Calculated properties

| Compound | Symmetry | Theory | V/N [Å^3/atom] |
|---|---|---|---|
| ZrTe5 | Cmcm | SCAN+rVV10 | 34 |
| Ta4Hf | Fmmm | DFT-r2SCAN | 19 |